Computed values

At the r²SCAN level, carbon substituting for nitrogen (CN) in beta-Si₃N₄ (on the 2c site with 3 Si neighbours at a mean 1.73 Å) shows a distance between C and its nearest neighbor N in the +1 charge state of 1.67 Å and an off-center displacement of C (charge state +1) of 0.62 Å.
At the RPBE ΔSCF on r2SCAN+rVV10 geometries level, a C atom (bonded to O and 2 C, and to Ru of the surface; one of 2 alike) of intact adsorbed acetylacetone (enol) on bare Ru(0001) slab (coverage 0.99 per nm²) (remark: not checked against measurements) shows a core-level C 1s binding-energy shift (relative to C bonded to O and 2 C in gaseous Hacac, 1.31, 1.38 and 1.49 Å from its heavy neighbours, after adding the adsorbate-free surface's work function) of -1.83 eV.
According to r2SCAN+rVV10//rev-vdW-DF2, the reaction CH2NCH* → CH2N* + CH* on Si-terminated tetragonal WSi2(112) (remark: the same calculation in rev-vdW-DF2 missed its lab check; the barrier may be too low, as DFT didn't follow the whole path) has an activation energy (E_a) relative to the adsorbed reactant state of 1.48 eV.
At the PBE0-D3(BJ)/SMD//B3LYP-D4 with no outer waters level, the aqueous conversion of [FeCl(H2O)5]⁺ (octahedral, quintet) to [FeCl(H2O)4]⁺ (trigonal bipyramidal, quintet) (balanced by liquid water) (remark: not checked against measurements) shows a standard ΔG at 25 °C of 6.6 kJ/mol.
According to B2GP-PLYP-D3(BJ)//ωB97X-D3(BJ), the gas-phase dissociative ionization e⁻ + HCOOMe → O2CH⁺ (rearranged) + CH3 + 2 e⁻ (parent molecule: methyl formate) (remark: this method's mean absolute error is over its lab check's limit) has a 0 K thermochemical limit for the reaction of 11.23 eV.
At the transition-state theory on rev-vdW-DF2//r2SCAN+rVV10 level, MoCl5 adsorbed on a full inhibitor layer of butylphosphonic acid (bound by BuPO3H2 → PC4H10O3* + ½ H2; 5.4 per nm²), less one molecule per cell, on Cu(111) (clean surface) (1.48 nm² cell, gas at 10 Pa) (remark: not checked against measurements; each molecule is taken to wait as the bound ion; the adsorbed precursor is ionized, so this holds only at about one per cell; the reference layer relaxed to a lower form; with estimated vibrations) shows a lg θ_eq for molecular adsorption at 400 °C, with no reactions considered of -7.0.
At the r2SCAN-D4//ωB97X-D3(BJ) level, gas-phase negative ion formation via e⁻ + AsOBr → AsBr + O⁻ (remark: not checked against measurements) shows a 0 K thermochemical limit for the reaction of 3.67 eV.
According to r2SCAN ΔSCF on r2SCAN+rVV10 geometries, a C atom (bonded to O and 2 C) of intact adsorbed hexafluoroacetylacetone (enol) on clean α-Al₂O₃(0001) slab (coverage 0.73 per nm²) (remark: its lab check passed, but had no case like this; at best metastable, as a reacted form is lower; a bond of the surface opens) has a C 1s binding energy (referenced to the vacuum level of the adsorbate-free surface, calibrated to one measured line) of 292.43 eV.
At the r2SCAN with HSE06 band edges + a polaron self-interaction correction level, yttrium substituting for gallium (YGa) in monoclinic Al₇GaN₈ (space group Cm, no. 8) (an ordered alloy) (remark: less sure for a partly filled d or f shell; the host's gap may be too narrow) shows a (+/0) defect level above the top of the valence band of 0.46 eV and a (+/0) defect level below the bottom of the conduction band of 4.77 eV.
According to HSE06-D3(BJ)//r2SCAN+rVV10, the reaction GaCH3(g) → GaCH3* (adsorption of a growth species) on clean GaSb (110) (1.58 nm² cell) (remark: not checked against measurements) has an adsorption energy (negative values indicate binding) of -1.86 eV.
At the r²SCAN level, copper substituting for oxygen (CuO) in tetragonal IrO₂ (space group P4₂/mnm, no. 136) (remark: not checked against measurements; a structure wasn't relaxed in its final electronic state) shows a Cu impurity formation energy, referenced to bulk Cu and O₂ of 4.86 eV.
According to r²SCAN, an In atom (neighbours O at 2.04, 2.04, 2.06 and 2.20 Å; nearest metal Ga at 3.20 Å; 2.06 Å from the defect) at an O vacancy (charge +1; the missing O was bonded to 3 In and 1 Ga; nearest metals Ga at 1.9 Å, In at 2.1 Å, In at 2.4 Å, In at 2.5 Å and In at 3.7 Å) in a-InGaO (In:Ga = 3:1) (remark: not checked against measurements; a learned potential made the glass; this method's Ga and In couplings were 30 to 70% too small in two measured radicals; the isotropic part lacks core polarization; this form is never the stable one in HSE06) has a Fermi contact term for ¹¹⁵In of 418 MHz, a ¹¹⁵In A-tensor principal value (smallest by absolute value) of 387 MHz, a second-strongest principal hyperfine coupling to the indium-115 nucleus of 392 MHz and a principal value of A(¹¹⁵In) with the largest magnitude of 476 MHz.
At the HISS level, an As dangling bond (backed by one Al, one Ga and one In) with added F near the interface of Al2O3 on As-terminated In0.5Ga0.5As(001) (0.8 Å into the In0.5Ga0.5As from interface 2, the lower As-terminated (001) face of In0.5Ga0.5As against Al2O3) (remark: one site in one model; the defect moves or rebonds away from this site; the site was built around H, so may be tight; a lower structure may be missing; the passivant doesn't stay bonded at the defect; not checked against measurements) shows an energy change upon passivation, with atoms supplied by or released as F₂ molecules and the Fermi energy at the center of the In₀.₅Ga₀.₅As bandgap (negative when exothermic) of -3.69 eV and a passivation reaction energy (negative if exothermic) from HF, releasing 1/2 H2 (Fermi level at mid-gap of In0.5Ga0.5As) of -0.65 eV.
According to LDA, t-phase HfO₂ (space group P42/nmc) with 3.12 cation% Lu and 3.12 cation% Nb (stress-free, one quasi-random Hf30LuNbO64 cell) (remark: not checked against measurements) has a mean electronic dielectric constant of 5.26.
At the ωB97M-V//ωB97X-D3(BJ) level, removal of one neutral fluorine atom from NbOF₃⁺ in vacuum to leave NbOF₂⁺ (remark: not checked against measurements) shows an energy of dissociation at 0 K of 2.89 eV.
At the HSE06 ΔSCF on r2SCAN+rVV10 geometries level, a Cl atom (bonded to 3 F, and to O of the surface) of intact adsorbed ClF3 on a-HfO₂ (6.7 OH/nm²) (coverage 0.84 per nm²) (remark: not checked against measurements; one small patch, and a learned potential made the glass; at best metastable, as a reacted form is lower; less sure, as electrons probably drifted into a level that the hole pulls down) shows a ΔBE(Cl 2p3/2) vs. gas-phase ClF₃ (reference Cl bonded to 3 F) of -4.44 eV.
At the ωB97X-D3(BJ) level, gaseous GeI2 (name: diiodogermylene) shows an energy of zero-point vibrations of 0.037 eV.
According to rev-vdW-DF2//r2SCAN+rVV10, the reaction H(g) → H(surface) on initially unpassivated InP(110) with hydrogen adsorbed to an areal density of 16.3 atoms/nm² (1.47 nm² cell) (remark: r2SCAN+rVV10 missed its lab check on metals; a rebuilt layer, which a real surface needn't reach) has a coverage-averaged reaction energy, 0 → this coverage of -2.40 eV.
According to ωB97M(2)//PBE0-D3(BJ), the gas-phase reaction TiF(NMe2)3 → Ti(NMe2)3 + F has a bond dissociation enthalpy at 298 K of 620.7 kJ/mol.
According to HSE06-D3//r2SCAN+rVV10, atomic N adsorbed on Ge(100)-(2×1), with one H on each dimer atom (coverage 0.78 per nm², reacted: NH (with H from the surface, on Ge)) (remark: not checked against measurements; other products may be lower) has a ΔE_ads, reactive, from the gas phase (exothermic < 0) of -3.90 eV.
At the PBE0-D3(BJ)//ωB97X-D3(BJ) level, the gas-phase dissociative electron attachment e⁻ + Ca(O2CH)2 → Ca(O2CH)⁻ + O2CH (remark: not checked against measurements) shows a 0 K thermochemical limit for the reaction of 4.80 eV.
At the r²SCAN level, an O atom (of a hydroxyl; neighbours In at 2.23 Å (which has 6 O), In at 2.31 Å (6 O), In at 2.32 Å (7 O); H at 0.981 Å; 0.98 Å from the defect) at interstitial H (charge -1; as a hydroxyl; nearest metals In at 2.5 Å, In at 2.6 Å, In at 2.7 Å, Zn at 2.8 Å and In at 2.8 Å) in amorphous In-Ga-Zn oxide (In:Ga:Zn = 3:1:1) (remark: not checked against measurements; a learned potential made the glass; metals trap two of the electrons, and in HSE06 such forms are almost never as stable as charge +1; includes a lasting rearrangement of the glass; without the cell's charged background, about 0.2 eV higher per unit of positive charge; with the core hole its sign may differ) shows an initial-state oxygen 1s core-electron binding energy minus its mean value in the film without defects of 0.64 eV and an initial-state oxygen 1s core-electron binding energy minus that of the same atom without the defect of 0.73 eV.
According to r2SCAN + T-matrix and Boltzmann transport, phosphorus substituting for gallium (PGa) in zinc-blende GaAs (charge +2, no free-carrier scattering, 1e20 defects/cm³) (remark: this method missed its lab check on dopants that give free carriers) has a lattice thermal conductivity at 300 K with defect scattering from the mass difference only of 38.0 W m-1 K-1.
According to PBEsol at r2SCAN's lattice, the boron–indium complex (BSi–InSi) in diamond cubic Si (space group Fd3̄m, no. 227) (charge 0, C3v symmetry, local vibrational mode: the only one, 2-fold degenerate) (remark: the structure may be metastable in r2SCAN; the ground state's spin is unsure) has an ω_harm (64-site cell, 1 k-point) of 673 1/cm.